Ca2PdAu [Fm-3m] by PBEsol → phonon-limited resistivity at 300 K 11.9 μΩ cm
Zr2MoSi6 [C222] by PBEsol → phonon-limited resistivity at 300 K 20.5 μΩ cm
Nb3Ru2Mo [Amm2] by PBEsol → phonon-limited resistivity at 300 K 29.6 μΩ cm
TiMo7 [P4/mmm] by PBEsol → phonon-limited resistivity at 300 K 6.6 μΩ cm